clean Cu(111) versus β-Si3N4(0001) with surface densities of 6.0 nm⁻² OH and 6.0 nm⁻² NH, initial uptake of (cyclopentadienyl)trimethoxohafnium with no inhibitor, precursor partial pressure 10 Pa by transition-state theory on optB88-vdW//r2SCAN+rVV10 (no better than guessing on published processes) (remark: r2SCAN+rVV10 missed its lab check on sticking probabilities; first steps on ideal surfaces, not a film's selectivity; the slab has a lower form; this approach missed its lab check on selectivity) → log10 of the uptake rate on Cu(111) over that on hydroxylated Si3N4 (250 °C) -6.0